DFT results

Tungsten incorporated on the aluminum sublattice in luzonite Ga3AlAs4 (alloy with an ordered atomic arrangement) was studied in DFT-r2SCAN, where its closest tungsten–arsenic distance, charge state +1 equals 2.47 Å, its off-center distance of the W dopant, charge state +1 equals 0.01 Å, its closest tungsten–arsenic distance, charge state -1 equals 2.43 Å and its off-center distance of the W dopant, charge state -1 equals 0.01 Å.